Simulation summary

With DFT (r2SCAN), we obtain for Ba6Y2Al4O15 [P2/c, #13] a valence-band separation E_v1 − E_v2 of 0.00 eV.
With DFT (r2SCAN), we obtain for YMoN3 [C2/c, #15] a valence-band separation E_v1 − E_v2 of 0.13 eV.
Calculations on NaAgSnCl6 [P-31c] with r2SCAN+rVV10 yield a valence-band separation E_v1 − E_v2 of 0.00 eV.
With DFT (r2SCAN), we obtain for ScSnF7 [P21] a valence-band separation E_v1 − E_v2 of 0.05 eV.
Calculations on RbZn4Sb3O12 [R3, #146] with DFT (r2SCAN) yield a valence-band separation E_v1 − E_v2 of 0.00 eV.
With r2SCAN+rVV10, we obtain for C23H15NO [P-1, #2] a valence-band separation E_v1 − E_v2 of 0.03 eV.
Calculations on NaAl(SO4)2 [C2/m] with DFT (r2SCAN) yield a valence-band separation E_v1 − E_v2 of 0.27 eV.
With r2SCAN+rVV10, we obtain for C8H8Cl2O4S [P-1, #2] a valence-band separation E_v1 − E_v2 of 0.10 eV.